{"compound": "bare (0001) face of beta-Si₃N₄", "system": "surface Si atom (bonded to 3 N, and to N of the adsorbate; 0.2 Å below the adsorbate-free surface's top heavy atom) beside intact adsorbed SiMe3(NMe2), 0.67 nm⁻² coverage", "method": "r²SCAN+rVV10", "remark": "the surface is metastable, as it has a lower form; at best metastable, as a reacted form is lower", "shortest bond length Si-N [Å]": 1.62, "longest bond length Si-N [Å]": 1.81, "bond length Si-N (to the adsorbate) [Å]": 1.91}